Computed values

| Compound | Symmetry | Functional | Result |
|---|---|---|---|
| Ba₃PtO | P3m1 | r2SCAN+rVV10 | density 6.06 g/cm³; cohesive energy 4.53 eV/atom; states at Fermi level 0.298 per eV per atom |
| Ti₈N₅ | P4̄m2 | DFT (r2SCAN) | volume 11.5 Å³/atom |